Relaxed structures from a DFT study of AlI3 adsorbed on Al-terminated Al3Ti(110) precovered with 3.6 N(CH3)2 per nm²

They can include metastable forms and reference structures, such as a clean host or a free molecule. Learned potentials proposed many of the starting structures, and made any amorphous part.

A slab (Al67C10H30I3N5Ti18), relaxed in rev-vdW-DF2 with the first 48 atoms held:
133
Lattice="10.842 0 0 -2.7105 12.9145 0 0 0 27.5" pbc="T T F"
Al 1.355 2.152 6
Al 4.066 2.152 6
Al 6.776 2.152 6
Al 9.487 2.152 6
Al -1.355 6.457 6
Al 1.355 6.457 6
Al 4.066 6.457 6
Al 6.776 6.457 6
Al -1.355 10.762 6
Al 1.355 10.762 6
Al 4.066 10.762 6
Al 6.776 10.762 6
Al 0 0 7.355
Ti 2.711 0 7.355
Al 5.421 0 7.355
Ti 8.132 0 7.355
Ti 0 4.305 7.355
Al 2.71 4.305 7.355
Ti 5.421 4.305 7.355
Al 8.132 4.305 7.355
Al 0 8.61 7.355
Ti 2.711 8.61 7.355
Al 5.421 8.61 7.355
Ti 8.131 8.61 7.355
Al 1.355 2.152 8.71
Al 4.066 2.152 8.71
Al 6.776 2.152 8.71
Al 9.487 2.152 8.71
Al -1.355 6.457 8.71
Al 1.355 6.457 8.71
Al 4.066 6.457 8.71
Al 6.776 6.457 8.71
Al -1.355 10.762 8.71
Al 1.355 10.762 8.71
Al 4.066 10.762 8.71
Al 6.776 10.762 8.71
Ti 0 0 10.066
Al 2.711 0 10.066
Ti 5.421 0 10.066
Al 8.132 0 10.066
Al 0 4.305 10.066
Ti 2.71 4.305 10.066
Al 5.421 4.305 10.066
Ti 8.132 4.305 10.066
Ti 0 8.61 10.066
Al 2.711 8.61 10.066
Ti 5.421 8.61 10.066
Al 8.131 8.61 10.066
Al 4.064 2.151 11.349
Al 9.496 2.152 11.343
Al 1.36 2.154 11.397
Al 4.043 6.448 11.394
Al 6.785 6.454 11.388
Al -1.353 10.767 11.391
Al 1.372 10.775 11.39
Al 4.091 10.767 11.401
Al 6.77 10.77 11.394
Al 6.766 2.153 11.456
Al -1.349 6.44 11.497
Al 1.341 6.453 11.491
Ti 8.153 0.078 12.724
Ti -0.005 4.265 12.728
Ti 5.404 4.285 12.73
Ti 2.722 8.648 12.726
Ti 8.132 8.645 12.702
Ti 0 12.91 12.818
Al 2.69 4.293 12.908
Al 8.127 4.29 12.897
Al 0.011 8.623 12.938
Al 5.429 8.635 12.897
Al 2.75 12.908 12.962
Al 8.123 12.89 12.976
Al 4.09 2.152 13.932
Al 9.494 2.182 13.947
Al 6.728 6.406 14.029
Al 1.323 2.192 14.103
Al 4.146 6.477 14.054
Al -1.381 10.69 14.089
Al 1.402 10.73 14.069
Al 6.793 10.716 14.09
Al 4.056 10.767 14.079
Al 6.759 2.168 14.441
Al 1.497 6.44 14.366
Al 9.428 6.559 14.352
H 8.34 0.069 15.493
N 5.421 10.88 15.525
Al -0.107 12.846 15.457
N 7.867 6.362 15.629
N 3.071 6.252 15.683
N 0.053 6.646 15.685
H 3.245 4.137 15.765
H 8.195 4.284 15.867
H 0.396 8.746 15.863
H 7.629 8.435 16.016
H 5.269 8.851 16.03
H -0.093 4.552 16.075
H 2.945 8.318 16.179
C 5.469 12.176 16.223
N 6.791 2.162 16.302
C 3.42 5.013 16.4
C 7.702 5.112 16.386
H 4.704 2.419 16.521
H 6.635 4.854 16.497
C 7.521 7.472 16.532
C 0.046 7.902 16.476
C 5.302 9.82 16.535
H 8.891 1.961 16.57
C 0.025 5.499 16.626
C 3.2 7.356 16.648
H 4.489 5.024 16.683
H 4.522 12.37 16.747
H -0.957 8.146 16.84
I -1.913 11.019 16.849
H 6.478 7.363 16.88
H 6.303 12.19 16.943
I 1.533 1.907 17.033
H 4.232 7.405 17.038
I 1.785 11.633 16.989
C 5.62 2.349 17.13
H 4.379 9.955 17.124
C 7.961 2.082 17.153
H 0.957 5.451 17.206
H 6.162 9.847 17.227
H 2.829 4.899 17.323
H -0.802 5.603 17.342
H 8.133 5.213 17.395
H 8.159 7.468 17.432
H 0.705 7.82 17.351
H 2.545 7.19 17.518
H 5.684 3.272 17.748
H 5.476 1.504 17.832
H 8.083 2.993 17.773
H 7.896 1.238 17.868

A slab (Al67C10H30I3N5Ti18), relaxed in rev-vdW-DF2 with the first 48 atoms held:
133
Lattice="10.842 0 0 -2.7105 12.9145 0 0 0 27.5" pbc="T T F"
Al 1.355 2.152 6
Al 4.066 2.152 6
Al 6.776 2.152 6
Al 9.487 2.152 6
Al -1.355 6.457 6
Al 1.355 6.457 6
Al 4.066 6.457 6
Al 6.776 6.457 6
Al -1.355 10.762 6
Al 1.355 10.762 6
Al 4.066 10.762 6
Al 6.776 10.762 6
Al 0 0 7.355
Ti 2.711 0 7.355
Al 5.421 0 7.355
Ti 8.132 0 7.355
Ti 0 4.305 7.355
Al 2.71 4.305 7.355
Ti 5.421 4.305 7.355
Al 8.132 4.305 7.355
Al 0 8.61 7.355
Ti 2.711 8.61 7.355
Al 5.421 8.61 7.355
Ti 8.131 8.61 7.355
Al 1.355 2.152 8.71
Al 4.066 2.152 8.71
Al 6.776 2.152 8.71
Al 9.487 2.152 8.71
Al -1.355 6.457 8.71
Al 1.355 6.457 8.71
Al 4.066 6.457 8.71
Al 6.776 6.457 8.71
Al -1.355 10.762 8.71
Al 1.355 10.762 8.71
Al 4.066 10.762 8.71
Al 6.776 10.762 8.71
Ti 0 0 10.066
Al 2.711 0 10.066
Ti 5.421 0 10.066
Al 8.132 0 10.066
Al 0 4.305 10.066
Ti 2.71 4.305 10.066
Al 5.421 4.305 10.066
Ti 8.132 4.305 10.066
Ti 0 8.61 10.066
Al 2.711 8.61 10.066
Ti 5.421 8.61 10.066
Al 8.131 8.61 10.066
Al 6.786 10.768 11.346
Al 1.355 2.146 11.389
Al 4.08 2.141 11.387
Al 6.798 2.145 11.399
Al 9.477 2.144 11.395
Al -1.341 6.466 11.383
Al 6.753 6.471 11.396
Al -1.351 10.766 11.396
Al 1.354 10.76 11.36
Al 1.361 6.471 11.489
Al 4.047 6.46 11.494
Al 4.058 10.756 11.451
Ti -0.002 4.272 12.705
Ti 5.432 4.264 12.722
Ti 8.13 8.621 12.723
Ti 2.695 8.663 12.743
Ti 5.439 12.832 12.724
Ti 2.707 0.007 12.821
Al 2.717 4.291 12.931
Al 8.14 4.271 12.9
Al 0.004 8.625 12.899
Al 5.394 8.628 12.899
Al 10.828 0.026 12.979
Al 2.747 12.909 12.966
Al 6.787 10.732 13.948
Al 6.864 6.432 14.049
Al 9.449 6.478 14.029
Al 1.362 10.762 13.96
Al 6.769 2.147 14.082
Al 1.325 2.226 14.088
Al 4.114 2.185 14.066
Al 9.501 2.188 14.095
Al -1.404 10.724 14.088
Al 1.285 6.394 14.345
Al 4.196 6.479 14.358
Al 4.057 10.713 14.468
Al 2.594 0.078 15.462
N 8.13 2.047 15.533
H 5.577 12.852 15.531
N -0.27 6.644 15.637
N 2.754 6.241 15.669
N 5.772 6.649 15.664
H 3.114 4.145 15.848
H 0.018 8.742 15.773
H 5.813 8.763 15.793
H 8.033 4.09 16.008
H -0.469 4.586 16.12
H 5.672 4.575 16.135
H 2.646 8.325 16.051
C 8.167 0.761 16.251
C -0.469 7.93 16.326
N 4.073 10.685 16.332
C 6.072 7.889 16.398
H -1.543 8.174 16.41
C 8.042 3.126 16.527
C 2.738 4.982 16.451
C 5.9 5.536 16.621
C -0.591 5.57 16.594
C 2.706 7.38 16.611
H 1.98 10.429 16.554
H 6.166 10.945 16.619
H 7.147 7.946 16.657
H 7.23 0.602 16.803
I 0.775 1.961 16.834
H 1.727 4.727 16.784
H 9.208 5.671 16.946
H 9.017 0.739 16.951
I 4.488 1.36 16.966
H 6.923 5.501 17.033
H 7.12 3.022 17.124
I -1.161 11.147 17.12
H 8.905 3.089 17.214
H 3.609 7.405 17.24
C 2.888 10.59 17.16
C 5.23 10.837 17.194
H 3.369 5.069 17.347
H 1.841 7.298 17.284
H -0.049 7.909 17.346
H 5.499 7.931 17.338
H 0.056 5.624 17.486
H 5.22 5.68 17.476
H 2.721 11.515 17.748
H 2.959 9.756 17.891
H 5.355 9.965 17.867
H 5.137 11.719 17.858

A slab (Al67C10H30I3N5Ti18), relaxed in rev-vdW-DF2 with the first 48 atoms held:
133
Lattice="10.842 0 0 -2.7105 12.9145 0 0 0 27.5" pbc="T T F"
Al 1.355 2.152 6
Al 4.066 2.152 6
Al 6.776 2.152 6
Al 9.487 2.152 6
Al -1.355 6.457 6
Al 1.355 6.457 6
Al 4.066 6.457 6
Al 6.776 6.457 6
Al -1.355 10.762 6
Al 1.355 10.762 6
Al 4.066 10.762 6
Al 6.776 10.762 6
Al 0 0 7.355
Ti 2.711 0 7.355
Al 5.421 0 7.355
Ti 8.132 0 7.355
Ti 0 4.305 7.355
Al 2.71 4.305 7.355
Ti 5.421 4.305 7.355
Al 8.132 4.305 7.355
Al 0 8.61 7.355
Ti 2.711 8.61 7.355
Al 5.421 8.61 7.355
Ti 8.131 8.61 7.355
Al 1.355 2.152 8.71
Al 4.066 2.152 8.71
Al 6.776 2.152 8.71
Al 9.487 2.152 8.71
Al -1.355 6.457 8.71
Al 1.355 6.457 8.71
Al 4.066 6.457 8.71
Al 6.776 6.457 8.71
Al -1.355 10.762 8.71
Al 1.355 10.762 8.71
Al 4.066 10.762 8.71
Al 6.776 10.762 8.71
Ti 0 0 10.066
Al 2.711 0 10.066
Ti 5.421 0 10.066
Al 8.132 0 10.066
Al 0 4.305 10.066
Ti 2.71 4.305 10.066
Al 5.421 4.305 10.066
Ti 8.132 4.305 10.066
Ti 0 8.61 10.066
Al 2.711 8.61 10.066
Ti 5.421 8.61 10.066
Al 8.131 8.61 10.066
Al 9.473 2.156 11.336
Al 4.063 2.148 11.367
Al 6.765 2.15 11.395
Al 4.052 6.439 11.397
Al 6.78 6.45 11.384
Al -1.343 6.462 11.396
Al 1.333 6.459 11.41
Al -1.366 10.768 11.393
Al 4.093 10.758 11.389
Al 1.364 2.158 11.46
Al 1.365 10.767 11.452
Al 6.781 10.771 11.496
Ti 2.726 0.017 12.744
Ti 8.128 0.043 12.705
Ti -0.026 4.241 12.73
Ti 2.706 8.596 12.742
Ti 8.141 8.578 12.703
Ti 5.416 4.314 12.817
Al -0.003 0.054 12.883
Al 5.439 8.573 12.902
Al -0.006 8.668 12.914
Al 2.668 4.322 12.983
Al 8.134 4.342 12.972
Al 2.725 12.893 13.008
Al 9.451 2.141 13.937
Al 4.025 2.141 13.966
Al 4.006 10.64 14.038
Al 6.783 2.131 14.092
Al -1.366 6.525 14.079
Al 1.375 6.502 14.085
Al 4.024 6.513 14.09
Al 6.801 6.515 14.081
Al -1.288 10.914 14.052
Al 6.765 10.727 14.296
Al 1.373 10.729 14.352
Al 1.345 2.122 14.456
H -0.219 4.283 15.477
Al 5.5 4.375 15.454
N 0.001 6.391 15.519
N 5.232 10.675 15.578
N 8.298 10.833 15.569
H 8.63 8.754 15.825
H 5.194 12.789 15.808
H 5.792 8.653 15.93
H 7.783 12.867 15.858
H 0.198 8.425 16.065
H 0.456 12.773 16.139
C -0.051 5.088 16.209
N 1.406 10.9 16.207
N 1.181 2.137 16.308
H 9.901 2.267 16.436
C 5.253 9.466 16.437
C 8.6 9.672 16.43
C 4.916 11.888 16.377
C 8.199 12.028 16.43
C 0.112 7.442 16.544
H 3.839 11.953 16.601
H 3.263 2.074 16.684
H 0.896 4.884 16.73
H 2.317 9.068 16.701
H 4.249 9.096 16.674
I 7.321 6.152 16.847
H -1.662 12.332 16.817
H -0.88 5.077 16.932
H -1.265 9.814 16.921
C 0.938 12.101 16.864
I 6.381 2.318 17.024
I 3.627 5.69 16.955
C -0.042 2.192 17.078
C 2.305 2.131 17.223
H 1.006 7.263 17.163
H -0.77 7.429 17.206
H 7.838 9.55 17.216
C 1.928 9.973 17.185
H 7.538 11.814 17.285
H 5.468 11.886 17.33
H 1.766 12.662 17.346
H 5.77 9.683 17.386
H -0.174 1.292 17.715
H 0.212 11.863 17.67
H -0.058 3.057 17.77
H 2.333 3.053 17.839
H 2.741 10.427 17.79
H 2.26 1.276 17.93
H 1.145 9.665 17.91

A slab (Al67C10H30I3N5Ti18), relaxed in rev-vdW-DF2 with the first 48 atoms held:
133
Lattice="10.842 0 0 -2.7105 12.9145 0 0 0 27.5" pbc="T T F"
Al 1.355 2.152 6
Al 4.066 2.152 6
Al 6.776 2.152 6
Al 9.487 2.152 6
Al -1.355 6.457 6
Al 1.355 6.457 6
Al 4.066 6.457 6
Al 6.776 6.457 6
Al -1.355 10.762 6
Al 1.355 10.762 6
Al 4.066 10.762 6
Al 6.776 10.762 6
Al 0 0 7.355
Ti 2.711 0 7.355
Al 5.421 0 7.355
Ti 8.132 0 7.355
Ti 0 4.305 7.355
Al 2.71 4.305 7.355
Ti 5.421 4.305 7.355
Al 8.132 4.305 7.355
Al 0 8.61 7.355
Ti 2.711 8.61 7.355
Al 5.421 8.61 7.355
Ti 8.131 8.61 7.355
Al 1.355 2.152 8.71
Al 4.066 2.152 8.71
Al 6.776 2.152 8.71
Al 9.487 2.152 8.71
Al -1.355 6.457 8.71
Al 1.355 6.457 8.71
Al 4.066 6.457 8.71
Al 6.776 6.457 8.71
Al -1.355 10.762 8.71
Al 1.355 10.762 8.71
Al 4.066 10.762 8.71
Al 6.776 10.762 8.71
Ti 0 0 10.066
Al 2.711 0 10.066
Ti 5.421 0 10.066
Al 8.132 0 10.066
Al 0 4.305 10.066
Ti 2.71 4.305 10.066
Al 5.421 4.305 10.066
Ti 8.132 4.305 10.066
Ti 0 8.61 10.066
Al 2.711 8.61 10.066
Ti 5.421 8.61 10.066
Al 8.131 8.61 10.066
Al 9.509 2.15 11.395
Al 4.044 2.153 11.43
Al 6.774 2.151 11.408
Al 6.785 6.45 11.355
Al -1.348 6.466 11.411
Al 1.349 6.471 11.393
Al 4.072 6.456 11.4
Al -1.35 10.764 11.37
Al 1.38 10.759 11.381
Al 6.756 10.753 11.401
Al 1.369 2.157 11.487
Al 4.06 10.759 11.486
Ti -0.003 4.367 12.731
Ti 2.723 8.569 12.68
Ti 8.151 8.612 12.715
Ti 0.008 12.836 12.738
Ti 5.413 12.908 12.723
Al 0.011 8.626 12.799
Al 0.003 0.025 12.904
Ti 5.433 4.34 12.867
Al 5.421 8.614 12.881
Al 8.166 4.309 12.997
Al 2.672 4.365 12.967
Al 2.705 12.911 12.98
Al 9.377 2.064 14.033
Al 6.858 6.556 13.983
Al -1.358 10.744 13.991
Al 6.773 2.088 14.091
Al 4.088 2.242 14.096
Al 4.042 6.511 14.125
Al 1.328 6.637 14.13
Al 1.37 10.706 14.064
Al 6.85 10.773 14.084
Al -1.31 6.46 14.206
Al 1.234 2.2 14.28
Al 4.157 10.68 14.354
N 2.757 2.032 15.548
Al 5.764 4.479 15.503
N -0.298 2.174 15.611
N 2.599 10.618 15.636
H 0.341 12.845 15.572
H -0.652 4.256 15.674
N 0.001 7.013 15.673
H 5.909 8.357 15.742
H 0.099 9.158 15.725
N 5.711 10.472 15.682
H 2.573 8.494 15.755
H -1.514 8.499 16.028
H 10.702 0.115 16.085
H 2.47 4.06 16.062
H 2.624 12.686 16.099
C -0.44 8.326 16.206
H 5.45 12.5 16.247
C 2.867 0.755 16.277
C 10.122 3.384 16.337
C 6.086 9.229 16.38
C 2.629 9.367 16.422
H 0.966 5.298 16.474
C 10.433 1.065 16.567
C 2.624 3.095 16.559
H 7.16 9.246 16.647
C 2.506 11.721 16.605
H 9.074 3.284 16.665
C 5.774 11.546 16.686
H 1.953 0.524 16.838
I 7.715 6.005 16.83
C 0.454 6.2 16.822
H 3.697 0.826 16.993
H 9.403 1.01 16.95
I 4.08 6.152 17.041
H 3.558 9.302 17.006
H 1.789 9.338 17.134
H 6.8 11.645 17.078
H 1.533 11.686 17.123
I 6.318 2.363 17.196
H 1.771 2.889 17.224
H 3.525 3.156 17.186
H -0.105 3.549 17.236
H -0.267 8.381 17.293
H 5.51 9.097 17.31
H 0.246 1.232 17.44
H 1.178 6.775 17.419
H 3.284 11.637 17.375
H -0.386 5.908 17.476
H 5.132 11.306 17.549

A slab (Al67C10H30I3N5Ti18), relaxed in rev-vdW-DF2 with the first 48 atoms held:
133
Lattice="10.842 0 0 -2.7105 12.9145 0 0 0 27.5" pbc="T T F"
Al 1.355 2.152 6
Al 4.066 2.152 6
Al 6.776 2.152 6
Al 9.487 2.152 6
Al -1.355 6.457 6
Al 1.355 6.457 6
Al 4.066 6.457 6
Al 6.776 6.457 6
Al -1.355 10.762 6
Al 1.355 10.762 6
Al 4.066 10.762 6
Al 6.776 10.762 6
Al 0 0 7.355
Ti 2.711 0 7.355
Al 5.421 0 7.355
Ti 8.132 0 7.355
Ti 0 4.305 7.355
Al 2.71 4.305 7.355
Ti 5.421 4.305 7.355
Al 8.132 4.305 7.355
Al 0 8.61 7.355
Ti 2.711 8.61 7.355
Al 5.421 8.61 7.355
Ti 8.131 8.61 7.355
Al 1.355 2.152 8.71
Al 4.066 2.152 8.71
Al 6.776 2.152 8.71
Al 9.487 2.152 8.71
Al -1.355 6.457 8.71
Al 1.355 6.457 8.71
Al 4.066 6.457 8.71
Al 6.776 6.457 8.71
Al -1.355 10.762 8.71
Al 1.355 10.762 8.71
Al 4.066 10.762 8.71
Al 6.776 10.762 8.71
Ti 0 0 10.066
Al 2.711 0 10.066
Ti 5.421 0 10.066
Al 8.132 0 10.066
Al 0 4.305 10.066
Ti 2.71 4.305 10.066
Al 5.421 4.305 10.066
Ti 8.132 4.305 10.066
Ti 0 8.61 10.066
Al 2.711 8.61 10.066
Ti 5.421 8.61 10.066
Al 8.131 8.61 10.066
Al 1.363 2.158 11.426
Al 4.059 2.158 11.42
Al 6.783 2.16 11.422
Al 9.478 2.16 11.429
Al -1.346 6.464 11.425
Al 1.348 6.466 11.42
Al 4.072 6.467 11.417
Al 6.769 6.467 11.423
Al -1.366 10.765 11.411
Al 1.353 10.765 11.386
Al 4.069 10.765 11.39
Al 6.788 10.766 11.408
Ti 0 4.271 12.733
Ti 5.421 4.296 12.712
Ti 8.132 8.579 12.709
Ti 0.006 12.866 12.715
Ti 5.417 12.869 12.716
Ti 2.711 8.609 12.758
Al 2.708 4.302 12.927
Al 8.134 4.324 12.942
Al -0.009 8.609 12.884
Al 5.431 8.609 12.879
Al -2.711 12.91 12.916
Al 5.422 0.009 13.018
Al 1.362 10.751 14.032
Al 4.064 10.754 14.034
Al 4.094 2.202 14.118
Al 6.747 2.211 14.119
Al 1.375 6.492 14.128
Al 4.047 6.491 14.124
Al -1.345 10.773 14.124
Al 6.766 10.768 14.118
Al 1.345 2.155 14.15
Al 9.491 2.161 14.155
Al -1.359 6.525 14.161
Al 6.78 6.522 14.16
N 2.747 2.144 15.608
N 8.088 2.166 15.613
N 0.043 6.587 15.631
N 5.376 6.595 15.63
N 8.126 10.825 15.614
H 2.819 0.022 15.786
H 7.996 0.046 15.8
H 10.812 0.022 15.891
H -0.013 4.487 15.949
H 0.111 8.702 15.867
H 5.317 8.71 15.855
H 8.141 8.719 15.924
H 2.69 4.231 15.987
H 8.153 4.258 15.979
H 5.427 4.499 15.96
C 2.895 0.919 16.419
C 7.926 0.945 16.432
C 2.731 3.283 16.543
C 8.106 3.312 16.54
C 0.028 5.42 16.533
C 5.388 5.434 16.539
C 0.177 7.79 16.477
C 5.244 7.801 16.469
C 8.137 9.65 16.512
C 8.109 12.013 16.49
H 3.885 0.912 16.913
H 6.942 0.945 16.932
H 1.155 7.792 16.992
H 4.264 7.809 16.981
H -1.848 12.013 17.147
H 7.214 11.994 17.134
H 2.12 0.88 17.205
H 8.702 0.902 17.216
H 1.853 3.218 17.211
H 8.981 3.248 17.211
H 3.636 3.274 17.175
H 7.199 3.311 17.168
H 0.934 5.41 17.165
H 4.481 5.43 17.169
H -0.849 5.465 17.204
H 6.263 5.481 17.211
H -0.615 7.811 17.245
H 6.033 7.822 17.24
H -1.815 9.678 17.162
H 7.246 9.665 17.163
I 2.75 10.822 17.253
Al 1.879 11.989 19.35
I 5.467 1.366 19.939
I -0.457 11.411 20.094

A slab (Al66C10H30N5Ti18), relaxed in rev-vdW-DF2 with the first 48 atoms held:
129
Lattice="10.842 0 0 -2.7105 12.9145 0 0 0 27.5" pbc="T T F"
Al 1.355 2.152 6
Al 4.066 2.152 6
Al 6.776 2.152 6
Al 9.487 2.152 6
Al -1.355 6.457 6
Al 1.355 6.457 6
Al 4.066 6.457 6
Al 6.776 6.457 6
Al -1.355 10.762 6
Al 1.355 10.762 6
Al 4.066 10.762 6
Al 6.776 10.762 6
Al 0 0 7.355
Ti 2.711 0 7.355
Al 5.421 0 7.355
Ti 8.132 0 7.355
Ti 0 4.305 7.355
Al 2.71 4.305 7.355
Ti 5.421 4.305 7.355
Al 8.132 4.305 7.355
Al 0 8.61 7.355
Ti 2.711 8.61 7.355
Al 5.421 8.61 7.355
Ti 8.131 8.61 7.355
Al 1.355 2.152 8.71
Al 4.066 2.152 8.71
Al 6.776 2.152 8.71
Al 9.487 2.152 8.71
Al -1.355 6.457 8.71
Al 1.355 6.457 8.71
Al 4.066 6.457 8.71
Al 6.776 6.457 8.71
Al -1.355 10.762 8.71
Al 1.355 10.762 8.71
Al 4.066 10.762 8.71
Al 6.776 10.762 8.71
Ti 0 0 10.066
Al 2.711 0 10.066
Ti 5.421 0 10.066
Al 8.132 0 10.066
Al 0 4.305 10.066
Ti 2.71 4.305 10.066
Al 5.421 4.305 10.066
Ti 8.132 4.305 10.066
Ti 0 8.61 10.066
Al 2.711 8.61 10.066
Ti 5.421 8.61 10.066
Al 8.131 8.61 10.066
Al 4.061 2.15 11.35
Al 1.354 2.152 11.402
Al 9.496 2.152 11.366
Al 4.047 6.446 11.401
Al 6.786 6.449 11.4
Al -1.359 10.762 11.41
Al 1.376 10.768 11.407
Al 4.087 10.765 11.421
Al 6.772 10.764 11.417
Al 6.766 2.147 11.453
Al 9.485 6.445 11.493
Al 1.345 6.456 11.482
Ti 8.151 0.072 12.722
Ti 5.407 4.277 12.726
Ti 2.716 8.627 12.738
Ti 8.137 8.63 12.716
Ti 2.712 0 12.782
Ti -0.001 4.284 12.755
Al 2.695 4.287 12.854
Al 8.125 4.255 12.904
Al 0.006 8.624 12.899
Al 5.425 8.622 12.916
Al 5.451 0.024 12.994
Al 8.124 12.9 12.976
Al 4.049 2.167 13.944
Al 9.514 2.167 13.994
Al 1.351 2.149 14.052
Al 4.12 6.406 14.072
Al 6.727 6.41 14.055
Al -1.349 10.749 14.063
Al 1.362 10.747 14.056
Al 6.822 10.713 14.107
Al 4.04 10.755 14.107
Al 6.746 2.135 14.424
Al 1.435 6.409 14.37
Al 9.46 6.51 14.354
N 5.434 10.809 15.549
H 8.264 0.007 15.628
N 7.886 6.303 15.645
N 3.003 6.123 15.683
N 0.039 6.808 15.738
H 2.926 3.998 15.765
H 8.103 4.206 15.826
H 5.34 8.748 15.981
H 0.861 8.775 15.975
H 7.761 8.38 16.058
H -0.093 4.743 16.244
H 3.044 8.187 16.161
N 6.66 2.021 16.288
H -0.865 8.679 16.326
C 5.479 12.066 16.312
H 4.545 1.901 16.372
C 3.249 4.847 16.382
C 7.685 5.048 16.389
C 0.085 8.132 16.417
C 5.355 9.706 16.514
H 4.326 4.721 16.601
H 6.61 4.843 16.55
C 7.681 7.417 16.585
H 8.74 2.084 16.677
C -0.006 5.721 16.746
C 3.179 7.214 16.656
H 4.56 12.184 16.914
C 5.429 1.898 17.035
H 6.68 7.345 17.048
H 6.353 12.075 16.989
H 4.193 7.179 17.099
H 4.437 9.794 17.124
C 7.773 2.049 17.209
H 6.221 9.728 17.199
H 2.701 4.807 17.339
H 8.176 5.094 17.373
H 0.905 5.714 17.362
H -0.859 5.846 17.427
H 8.422 7.39 17.402
H 2.458 7.132 17.488
H 0.312 8.008 17.488
H 5.387 0.947 17.612
H 5.296 2.724 17.77
H 7.786 1.163 17.877
H 7.733 2.931 17.883
